DFT results

PrGa [Cmcm] was studied in r²SCAN, where its formation energy equals -0.69 eV/atom.